compound; symmetry; case; measured; method; result
Cs2K3LiF6; C2; -; -; MS0; mean electron mass 0.61 electron masses
Ba2MgS2BrCl; I4mm; -; -; HSE06; calculated band gap 3.5 eV
4H-SiC; -; biaxially strained by +1.5% in the (10-10) plane; SiC (4H, P63mc): band gap 3.28 eV (p-type); MN12-SX; calculated band gap 3.1 eV
Y2PtCu; P4/mmm; -; -; HSE06; bulk modulus 92 GPa